DFT-PBE gives a (111) surface slab of LiZn (thickness of about 14 Å, with substitution of the outermost Li by Pd) a work function φ of 4.58 eV.
DFT-r2SCAN gives the (11-20) surface of Ni2SbAs in P-6m2 (11.3 Å film) a work function φ of 4.84 eV.
DFT-PBEsol predicts that a (001) surface slab of Si2C3 (thickness of about 8 Å, with substitution of the outermost Si by Ge) has a work function φ of 4.78 eV.
DFT-PBE predicts that a (001) surface slab of SrLaI4 (thickness of about 9 Å, with substitution of the outermost I by S) has a work function φ of 3.33 eV.
DFT-PBE predicts that the (10-10) surface of RhCo2 in P-3m1 (6.8 Å film) has a work function φ of 4.61 eV.
PW91 predicts that a (100) slab of Co2HfSi2 in I4/mmm, tetragonal (slab thickness = 5.5 Å) has a work function φ of 4.31 eV.
rev-vdW-DF2 predicts that a 2D form of CuSnO2 in P4mm, tetragonal (3-layer slab) (remark: doubtful) has a work function φ of 5.38 eV.
DFT-PBEsol predicts that a (100) slab of niobium diarsenide in C2/m, monoclinic (slab thickness = 4.1 Å) has a work function φ of 5.08 eV.
DFT-PBEsol gives a (11-20) slab of Ge3C in P3m1, trigonal (slab thickness = 5.4 Å) a work function φ of 4.73 eV.
PBE+D3(BJ) gives a sheet of TiS2 in P-3m1 (3 layers) a work function φ of 5.82 eV.
DFT-r2SCAN gives a (100) slab of tetragonal zirconium trialuminide (slab thickness = 10.0 Å) a work function φ of 4.33 eV. In the lab, ZrAl3 (phase not stated) shows a work function of 3.31 eV (1400 K, approximate).
DFT (LDA) predicts that a (100) slab of indium monobismuthide in P4/nmm, tetragonal (slab thickness = 14.9 Å) has a work function φ of 4.34 eV.